First-principles data

r2SCAN meta-GGA run on Sr2MgIr4Ge3 (P-4m2), neutral Ir vacancy (site 1 of 3), 30-atom cell finished: average outward displacement of the defect's nearest neighbors = -0.068 Å, max. displacement of host atoms = 0.089 Å
r2SCAN+rVV10 run on TaSe4 (P4/mcc) finished: calculated electronic band gap = 0.00 eV
AFQMC run on Al6AsN5 (P31m) finished: cohesion energy = 5.357 eV/atom
HSE06 hybrid DFT run on PtCuAl, thin film exposing the (110) face, thickness ≈ 8 Å, Ag substituted for the outermost Cu finished: calculated electronic band gap = 0.00 eV